crystal; symmetry; case; functional; remark; result
interstitial O in a-InGaZnO4 cooled at a rate of 270 K ps⁻¹; -; at a site where it rests at charge 0 as a peroxide ion, with O bonded to In at 2.15 Å, In at 2.21 Å, Zn at 2.36 Å, and O bonded to Zn at 1.99 Å, Zn at 2.12 Å, Fermi level at the conduction band minimum, against ½O2; HSE06; "a learned potential made the glass; not checked against measurements, and a related check on crystals missed; one site in one model"; "E_form, charge state 0 0.71 eV; E_form, charge state -2 -1.07 eV"
isolated magnesium adatom at an A step on Mg(0001); -; -; transition-state theory on PBEsol with r²SCAN+rVV10's prefactor; "the same calculation in r2SCAN+rVV10 missed its lab check on barriers; only a scale, as the barrier is under 3 kT"; "terrace hopping rate per path at 25 °C 3e+11 s⁻¹; terrace hopping rate per path at 100 °C 3.9e+11 s⁻¹; terrace hopping rate per path at 250 °C 5.3e+11 s⁻¹; terrace hopping rate per path at 400 °C 6.3e+11 s⁻¹"
β-Ga2O3; -; Zr-vacancy pair (ZrGa–VO), on the 6-fold O-coordinated Ga site (mean Ga–O 2.00 Å) and the 4-fold Ga-coordinated O site (mean O–Ga 2.01 Å), magnetic moment 1 μB in the +2 charge state and 0 μB in the +1 state, metastable configuration for charges +2 and +1; r²SCAN; "one charge is never the lowest (negative U); the pair isn't bound at some charges; the host also self-traps holes; such energies were too low in their lab check"; "vertical emission energy for radiative hole capture at charge state +1 0.36 eV; vertical absorption energy for exciting a valence band electron to the defect at charge +2 2.56 eV"
Si(100)-(2×1), with one OH and one H on each dimer, and every OH on the same side of the row; -; "C atom (in C6H19AlN3; bonded to 3 H and N; C-N 1.45 Å; one of 4 alike) of reacted Al(NMe2)3 (turned into C6H19AlN3 (with H from the slab, on O)), coverage 0.85 per nm²"; r²SCAN on r²SCAN+rVV10 geometries; "the surface is metastable, as it has a lower form; other products may be lower"; "ground-state partial charge on C from Bader analysis 0.41 e; Bader charge on core-ionised C, counting the hole's positive charge -0.73 e; number of electrons gained by the adsorbate on core-hole formation from Bader analysis, which overestimates the charge transfer 0.07; difference between the highest and lowest initial-state C 1s shifts of like atoms 0.19 eV"
the second transition state in the aqueous oxidation of the Si-Si bond of SiF3-SiH2OH (a cluster model of silicon) by HO2⁻; -; "3 further explicit waters, etchant at 1 mol/L, multistep oxidation; at this point: Si-O forms, Si-Si breaks, O-O breaks and 3 H transfers"; B3LYP-D4/C-PCM; -; "Si–Si(leaving group) distance 2.444 Å; imag. freq. (abs. value) 414 cm^-1"
HCl + Ge(GeH3)3(OGeH3) reaction yielding GeCl(GeH3)3 + GeH3(OH) in water; -; 1 M undissociated species in pure water, implicit solvent only; LC-ωPBE-D3(BJ)/SMD//B3LYP-D4; checked against only a few measurements; Gibbs free energy of reaction at 25 °C -61.5 kJ/mol
MgO; -; Tc replacing Mg (TcMg), charge 0, spin 1/2, about D4h symmetry; r²SCAN on HSE06 geometries; -; "total spin-up minus spin-down population of the Mg atoms 0.01 electrons; total spin-up minus spin-down population of the O atoms 0.17 electrons; total spin-up minus spin-down population of the Tc atoms 0.82 electrons"
P on Si's site with added H near the interface of Si4O5N2 on Si(001); -; 7.7 Å into the Si from interface 1; r²SCAN; "one site in one model; its depth differs with its charge; the same calculation in HSE06 missed its lab check"; E(+2/0) − E_V, with E_V of Si 0.04 eV
VN; P-6m2; vacancy-assisted Y migration, substitutional on the V site, paired with a V vacancy, chemical potentials limited by the elemental phases or spontaneous vacancy formation, competing compounds neglected; optB86b-vdW on r²SCAN geometries; "the same calculation in r2SCAN missed its lab check; a structure wasn't relaxed in its final electronic state; diffusion in real samples may be far faster"; "Q with thermal equilibrium vacancies (V-rich limit) 6.32 eV; Q with thermal equilibrium vacancies (N-rich limit) 3.59 eV"
the aqueous cleavage of the Sc-N bond of Sc(OH)F(H2O)-NHSc(OH)2(H2O) (a cluster model of ScN) by H2O2 (keeping its O-O bond); -; 3 further explicit waters, etchant at 1 mol/L, a path on which the metal first binds the new group; ωB97M-V/SMD//B3LYP-D4; "this method missed its lab check; the metal has fewer neighbors than in many solids, so may react far more easily than its film; the metal may hold too few waters; ωB97M-V's barriers on metals are below measured ones; forms with a further bridge, which can be much lower, were left out"; "Gibbs free energy barrier at 25 °C (largest rise from the reactants or any preceding minimum, including off-path minima) 54.7 kJ/mol; log10(k_Eyring/s⁻¹) per bond at 25 °C with 1 mol/L etchant 3.2"
tetragonal GeO2; -; Si replacing O (SiO); r²SCAN with HSE06 band edges; an unsure finite-size correction; "0–0 transition energy for electron capture starting from charge state +6 2.18 eV; Franck–Condon shift for electron capture at charge +6 0.96 eV; average phonon energy for electron capture in charge state +6 46 meV; lower bound on the Huang–Rhys factor S for electron capture in charge state +6 20.9; classical NMP barrier (e⁻ capture, initial charge state +6) 0.39 eV; emission bandwidth at 300 K for electron capture by a center of charge +6 0.58 eV"
zinc-blende BN; -; B antisite on the N site (BN), charge +3, spin 1/2, about C1 symmetry, nucleus: B with 4 N at 1.53 to 1.61 Å, 2.32 Å from the atom with the most spin; HSE06; this charge is never the stable one; "boron-11 quadrupole coupling constant (QCC) 1.18 MHz; asymmetry parameter of the electric-field-gradient (EFG) tensor 0.58; ∫(ρ↑ − ρ↓) dV over the atom's Voronoi cell 0.011 electrons; s-orbital spin population in the atom's PAW sphere 0.003 electrons; p-orbital spin population in the atom's PAW sphere 0.006 electrons"
monoclinic HfO2; -; Ca-N pair (CaHf–NO), defect charge 0, S = 1/2, O position (3 × Hf, d_avg = 2.08 Å), ~C1 point symmetry; PBEsol on HSE06 geometries; -; "total spin-up minus spin-down population of the Ca atoms 0.03 electrons; total spin-up minus spin-down population of the Hf atoms 0.01 electrons; total spin-up minus spin-down population of the N atoms 0.64 electrons; total spin-up minus spin-down population of the O atoms 0.32 electrons"
Sn-doped InSb (F-43m, 2.3×10²⁰ cm⁻³, 1.56% of In sites substituted); -; ordered neutral dopants, r2SCAN+rVV10 lattice parameters of the pristine host, spin-orbit coupling neglected; TASK on r²SCAN geometries; "not checked against measurements; the sampled k-points may miss some valleys"; E_F relative to the CB edge (undoped host, equal number of excess electrons, jellium countercharge) 0.898 eV
added Sn atom in a-Ru50Zr50; -; relaxation started from the biggest holes in the network, averaged over sites; RPBE on r²SCAN geometries; "not checked against measurements; a learned potential made the glass; other atoms move most in some hops"; solution energy at the transition state of the lowest-barrier hop (bulk Sn reference) 1.01 eV
(2×1) Ge(100) with one hydrogen atom chemisorbed on each atom of the surface dimers; -; "etch step (*Ge)2Ge(OH)2 + HF(g) → (*Ge)GeF(OH)2 + *GeH (HF breaking the Ge-Ge back bond; once the site has reacted with 1 H2O), in-plane cell area of 1.28 nm²"; r²SCAN+rVV10; -; "Ge-F distance at the transition state (a bond that the reaction forms) 2.06 Å; Ge-H distance at the transition state (a bond that the reaction forms) 1.77 Å; scissile F–H bond length in the transition structure 1.23 Å; TS bond distance of the Ge–Ge bond cleaved in the reaction 3.07 Å; lower bound on the magnitude of the TS imaginary frequency 876 cm^-1"